First-principles data

We ran r²SCAN on LaCuSiS$_{4}$ (I-4) and found that its ρ$_{calc}$ is 3.93 g cm⁻³, its E$_{hull}$ (compound itself excluded from the hull) is 36 meV atom⁻¹ and its cohesive energy of the solid is 4.79 eV atom⁻¹. When MnCrF$_{6}$ (P-1) is calculated with r²SCAN+U, the ρ$_{calc}$ is 3.86 g cm⁻³ and the E$_{hull}$ (compound itself excluded from the hull) is 24 meV atom⁻¹. When BaAg$_{2}$Ge$_{2}$ (I4/mmm) is calculated with r²SCAN+rVV10, the net magnetic moment μ is 0.00 μB/atom. We ran r²SCAN on RbF2 (I4/mmm) and found that its clamped-ion permittivity ε$_{∞}$ computed with the r2SCAN functional is 2.71. We ran r²SCAN+U on MnB$_{2}$O$_{4}$ (C2) and found that its site magnetic moment (max.) is 4.26 μB and its saturation magnetisation μ_0M_s is 0.00 T. We ran r²SCAN+rVV10 on Ag2FeSiS4 (Pc) and found that its ρ$_{calc}$ is 4.33 g cm⁻³, its E$_{hull}$ (compound itself excluded from the hull) is 9 meV atom⁻¹ and its cohesive energy of the solid is 4.04 eV atom⁻¹. In the lab, Ag2FeSiS4 (monoclinic) shows a density of 4.242 g/cm³ (single crystal, calculated from X-ray cell). When LuZrN2 (R-3m) is calculated with r²SCAN, the net magnetic moment μ is 0.00 μB/atom. We ran r²SCAN on Ca$_{4}$Cu$_{2}$Mn$_{9}$O$_{24}$ (Cm) and found that its mean atomic volume is 11.1 Å3/atom. We ran r²SCAN on Mn6Ir2N (I4/mmm) (remark: the magnetic order is undecided) and found that its net magnetic moment μ is 0.06 μB/atom. We ran r²SCAN on LuMnFeO$_{4}$ (P2/m) and found that its mean atomic volume is 12.3 Å3/atom. We ran r²SCAN on calcite-type GaBO$_{3}$ (R-3c) and found that its ρ$_{calc}$ is 4.98 g cm⁻³, its E$_{hull}$ (compound itself excluded from the hull) is -28 meV atom⁻¹ and its cohesive energy of the solid is 5.85 eV atom⁻¹. When clinopyroxene ZnSiO$_{3}$ is calculated with r²SCAN, the computed lowest direct bandgap is 4.34 eV.